Simulation summary

Q: What does PBEsol give for the neutral palladium vacancy in CsCl-type MnPd (calculated in a cell of 32 atoms)?
A: The near-Fermi-level density of states (DOS, window half-width ≈ 0.4 eV) is 0.653 states/eV per atom, the total spin moment m_s of the cell is 0.000 μB and the max. atomic spin moment m_s is 3.815 μB.

Q: What does PET-OMAD-S (machine-learned potential) give for the (100) surface of GaInAlN3 (C2/m) (22.5 Å film)?
A: The surface energy per unit area is 2.0 J/m².

Task: estimate the HSE06 result for Pb2Sb3AsO12 (P312) (remark: doubtful: it includes the strain energy of another functional's geometry).
Answer: mixing energy relative to PbAs2O6 and PbSb2O6 in the P-31m structure 16.75 meV/atom

Q: What does PBE give for WS3 (Imma)?
A: The near-Fermi-level density of states (DOS, window half-width ≈ 0.4 eV) is 0.513 states/eV per atom.